According to HSE06 on r2SCAN geometries, an O atom (bonded to 2 In and 2 Zn; 3.88 Å from the defect) at an O vacancy (charge +2; the missing O was bonded to 1 In, 1 Ga and 1 Zn; nearest metals Ga at 2.3 Å, In at 2.5 Å, Zn at 2.7 Å, Ga at 2.7 Å and Ga at 3.2 Å) in amorphous InGaZnO4 (remark: such values missed their lab check; a learned potential made the glass) has a NQCC C_Q for ¹⁷O of -1.73 MHz.